Calculated properties

When α-Sn (Fd-3m) is calculated with rVV10 (remark: doubtful), the electronic density of states near the Fermi level (within about 0.2 eV) is 0.099 states/eV per atom.
When Zn$_{3}$Ag$_{5}$ intermetallic (Amm2) is calculated with PBEsol, the electronic density of states near the Fermi level (within about 0.4 eV) is 0.270 states/eV per atom.
We ran LDA on the (1 1 0) surface plane of rock-salt titanium carbide (Fm-3m) (6.1 Å slab) (remark: doubtful: it includes the strain energy of another functional's geometry) and found that its surface energy σ is 3.95 J/m^2. Experimentally, TiC (Fm-3m) has a mean surface energy of 1.19 J/m² (face).
When the (10-11) surface plane of LaAu$_{2}$ intermetallic (P6/mmm) (8.1 Å slab) is calculated with LDA (VWN) (remark: doubtful: it includes the strain energy of another functional's geometry), the surface energy σ is 0.91 J/m^2.
We ran PBE on the (0 1 0) surface plane of tungsten carbide (W$_{6}$C$_{5}$) (C2/m) (9.1 Å slab) and found that its WF is 4.72 eV.
When hafnium tungsten nitride (HfWN$_{2}$) (P-6m2) is calculated with PBE, the ΔH$_{f}$ is -0.84 eV per atom.
When a neutral Te-on-Se antisite (site 3 of 3) in In2Ga2Se3Te (R3m) (32-atom cell) is calculated with r2SCAN+D3(BJ), the mean radial shift ⟨Δr⟩ of the defect's first neighbours (negative if inward) is 0.073 Å and the largest host-atom relaxation distance is 0.074 Å.
When a (110) film of LiZnP (about 14 Å thick, with Cu for the outermost Li) is calculated with r2SCAN, the electron affinity χ is 4.06 eV.
We ran revPBE on the (11-20) surface plane of calcium aluminum lead silicide (CaAl$_{2}$PbSi) (P3m1) (8.7 Å slab) and found that its E$_{vac}$ − E$_{VBM}$ is 3.34 eV.
We ran PBEsol+D3(BJ) on O$_{i}^{0}$ in ordered Ge$_{0.5}$Si$_{0.5}$O$_{2}$ (P2$_{1}$) (vs. pure elements, 24 atoms/cell) (remark: doubtful: it includes the strain energy of another functional's geometry) and found that its defect formation energy is 1.27 eV.
We ran r2SCAN+D3(BJ) on Bi substituting for Te (site 3 of 8) in ZrMo3Te8 (Pm) (1 in 16) and found that its unit-cell parameter a is 6.630 Å, its unit cell dimension b is 3.519 Å, its c is 13.45 Å, its average distance from the impurity site to the 3 nearest atoms is 2.928 Å and its volumetric strain based on volume per atom is 0.480 %.
We ran rev-vdW-DF2 on a sheet of r-BN (R3m) (2 layers) and found that its hole effective mass m$_{h}$* harmonically averaged over directions is 1.323 mₑ.